DFT results

formula & space group & theory & remark & magnetic moment [μ_B/atom] \\
\hline
AlNaSe$_{2}$ & I$\bar{4}$2d, No. 122 & r2SCAN & - & 0.00 \\
BIrLa & Cmce, No. 64 & r2SCAN & - & 0.00 \\
KOsCuP2 & I-4m2 & r2SCAN & - & 0.00 \\
SnSrTl$_{2}$ & P4/mmm, No. 123 & r2SCAN & - & 0.00 \\
CoRuS$_{4}$ & P2$_{1}$/c, No. 14 & r2SCAN & - & 0.17 \\
LiRu & Pm$\bar{3}$m, No. 221 & r2SCAN & - & 0.79 \\
ThGeSe & Imm2 & r2SCAN+rVV10 & - & 0.00 \\
LuCu3Ga2 & Cmmm & r2SCAN & - & 0.00 \\
Ti2TaRu3 & P-3m1 & PBEsol & - & 0.00 \\
AgGeLaS$_{4}$ & Ama2, No. 40 & r2SCAN+rVV10 & - & 0.00 \\
La$_{3}$Li$_{3}$O$_{12}$W$_{2}$ & P1, No. 1 & r2SCAN & - & 0.00 \\
AuKZn & P4/nmm, No. 129 & r2SCAN & - & 0.00 \\
BBeHf & Pmmm, No. 47 & r2SCAN+rVV10 & - & 0.00 \\
CaPt$_{2}$Sr$_{3}$ & P$\bar{4}$m2, No. 115 & r2SCAN+rVV10 & - & 0.00 \\
BO$_{9}$Sm$_{3}$W & P6$_{3}$, No. 173 & r2SCAN & 4f moments left out & 0.00 \\
Ga5Te6Cl3 & Pm & r2SCAN+rVV10 & - & 0.00 \\
LaPS$_{4}$ & P4$_{2}$/mnm, No. 136 & r2SCAN+rVV10 & - & 0.00 \\
Na2AuBi & Cmcm & r2SCAN & - & 0.00 \\
AlF$_{4}$Ga & C2/c, No. 15 & r2SCAN+rVV10 & - & 0.00 \\
RbAgS & Cmcm & r2SCAN+rVV10 & - & 0.00 \\
BiO$_{2}$Tl & P2, No. 3 & HSE06 & - & 0.00 \\
GeLi$_{2}$S$_{4}$Sn & Ama2, No. 40 & r2SCAN+rVV10 & - & 0.00 \\
Rb2CaTiO4 & I-4 & r2SCAN & - & 0.00 \\
Br$_{6}$NiRb$_{2}$ & I4/mmm, No. 139 & r2SCAN+rVV10 & - & 0.00 \\
BCsF$_{2}$O & Cmc2$_{1}$, No. 36 & r2SCAN & - & 0.00 \\
LaPo & Fm-3m & r2SCAN+rVV10 & - & 0.00 \\
CuF$_{2}$O$_{2}$Ta & Cmcm, No. 63 & r2SCAN & - & 0.00 \\
IrLi$_{3}$ & P6/mmm, No. 191 & r2SCAN & - & 0.00 \\
antimony telluroiodide (SbTeI) & R3m, No. 160 & r2SCAN+D4 & - & 0.00 \\
CuGa$_{2}$Ge$_{2}$P$_{5}$ & C2, No. 5 & r2SCAN & - & 0.00 \\
Sr3Hg2 & P4/mbm & r2SCAN+rVV10 & - & 0.00 \\
Ac$_{2}$CdGa$_{4}$HgIn$_{2}$ & P$\bar{4}$m2, No. 115 & r2SCAN & - & 0.00 \\